DFT results

compound  space group  case  functional  remark  result
Pt₂IrZn  #65  -  LDA  -  average DOS within approximately ±0.2 eV of the Fermi level 0.698 states/eV per atom; average v_F 5.401 10⁵ m/s
BaCu₂In  #166  constrained to the BaPt₂In lattice  LDA  -  average DOS within approximately ±0.2 eV of the Fermi level 0.600 states/eV per atom; average v_F 5.024 10⁵ m/s
YScPt  #129  -  rSCAN  -  average DOS within approximately ±0.2 eV of the Fermi level 1.661 states/eV per atom
HfNbC₂  #166  (112̄0) biaxial strain, ε = +1%  r2SCAN  doubtful: the average over energy may be far from the value at the Fermi level itself, and can even change the other way  average DOS within approximately ±0.2 eV of the Fermi level 0.313 states/eV per atom
VIr3  P63/mmc  -  r2SCAN  -  average DOS within approximately ±0.2 eV of the Fermi level 0.373 states/eV per atom
2H-tantalum(IV) selenide  #194  ε_[11̄00] = +0.8%, uniaxial  HSE06+D3(BJ)  -  average DOS within approximately ±0.2 eV of the Fermi level 0.645 states/eV per atom; E_strain 0.638 meV/atom; uniaxial normal stress (compression negative) 1.273 GPa
PdAu₂Sn₄  #166  ε_[0001] = +3%, uniaxial  r2SCAN  -  average DOS within approximately ±0.2 eV of the Fermi level 0.390 states/eV per atom; E_strain 4.105 meV/atom; uniaxial normal stress (compression negative) 1.907 GPa
Ag4SrSb2  R-3m  -  PBEsol  -  average DOS within approximately ±0.2 eV of the Fermi level 0.173 states/eV per atom
MoV2  Fd-3m  -  LAK  -  average DOS within approximately ±0.2 eV of the Fermi level 0.521 states/eV per atom
SrMgPt₂Al  #119  constrained to the CaMgPt₂Al lattice  LDA  -  average DOS within approximately ±0.2 eV of the Fermi level 0.376 states/eV per atom
Zr₅Ni₃  #123  -  HSE06  -  average DOS within approximately ±0.2 eV of the Fermi level 0.714 states/eV per atom
Ti₃NbPd₂  #123  -  LDA  -  average DOS within approximately ±0.2 eV of the Fermi level 1.249 states/eV per atom
Cu₄PtAl₅  #123  -  HSEsol  -  average DOS within approximately ±0.2 eV of the Fermi level 0.188 states/eV per atom
BaAuZn₂  #166  -  WC  -  average DOS within approximately ±0.2 eV of the Fermi level 0.694 states/eV per atom; average v_F 5.082 10⁵ m/s
Cd₈Al  #139  -  PBEsol+D3(BJ)  -  average DOS within approximately ±0.2 eV of the Fermi level 0.335 states/eV per atom
Hf₃Te₂  #139  -  HSEsol  -  average DOS within approximately ±0.2 eV of the Fermi level 0.305 states/eV per atom
YbNi₂Si₂  #139  -  PBEsol  -  average DOS within approximately ±0.2 eV of the Fermi level 0.588 states/eV per atom
RuNi₂Cu  #187  (112̄0) biaxial strain, ε = -0.5%  PBEsol  -  average DOS within approximately ±0.2 eV of the Fermi level 1.047 states/eV per atom; average v_F 3.249 10⁵ m/s; E_strain 0.708 meV/atom; mean in-plane stress (negative in compression) -2.018 GPa
TaHfInC  #164  -  HSE06  -  average DOS within approximately ±0.2 eV of the Fermi level 0.207 states/eV per atom
NiCo₂Ge₂  #156  -  r2SCAN  -  average DOS within approximately ±0.2 eV of the Fermi level 0.814 states/eV per atom; unscreened plasma energy averaged over polarisation directions 4.052 eV; ab-plane unscreened plasma frequency 4.471 eV; Drude ħω_p (c-axis component) 3.046 eV; ⟨ρλ⟩ (orientational average) 10.66 10⁻¹⁶ Ω m²; (ρλ)_ab 8.777 10⁻¹⁶ Ω m²
CrIn₄  #229  -  HSE06  -  average DOS within approximately ±0.2 eV of the Fermi level 0.099 states/eV per atom
Ti₆O  #162  -  MVS  -  average DOS within approximately ±0.2 eV of the Fermi level 0.617 states/eV per atom
La₃In₂  #71  -  r2SCAN  -  average DOS within approximately ±0.2 eV of the Fermi level 0.776 states/eV per atom
CrB₃  #166  constrained to the WB₃ lattice  r2SCAN  doubtful: the average over energy may be far from the value at the Fermi level itself, and can even change the other way  average DOS within approximately ±0.2 eV of the Fermi level 0.421 states/eV per atom